Calculated properties

Compound; System; Method; Remark; Enthalpy at 298 K with respect to the infinitely separated reactants [kJ/mol]
reactant complex (RC) for gas-phase formation of MoO(OB(OSiH3)2)(OH)Br2 from MoO2Br2 and B(OH)(OSiH3)2; "singlet; second reactant: a molecular model of boron's hydroxyl; surface modeled: silica"; r2SCAN-D4//ωB97X-D3(BJ); not checked against measurements; -23.5